At the DFT (PBE) level, ZnCdSSe (P3m1) (+1.5% biaxial strain parallel to (11-20)) shows a m$_h$* (harmonic average over directions) of 0.283 mₑ, a strain energy of 3.215 meV/atom and a mean biaxial stress (tension positive) of 1.383 GPa.

At the mBJ level, RbSO2F (P21/m) (+2% biaxial strain in the (001) plane, other dimensions held) (remark: doubtful) shows a m$_h$* (harmonic average over directions) of 7.274 mₑ.